Computed values

Formula  Space group  Theory  Result
ZrTiSb  P4/nmm  r2SCAN  electrons per atom (filled shells, Sb 5p) 3.7; band centre from the Fermi level (filled shells, Sb 5p) -4.01 eV
C4H8O2  P-1  r²SCAN+rVV10  energy above hull 131 meV/atom; cohesive energy 4.36 eV/atom; density 1.27 g/cm³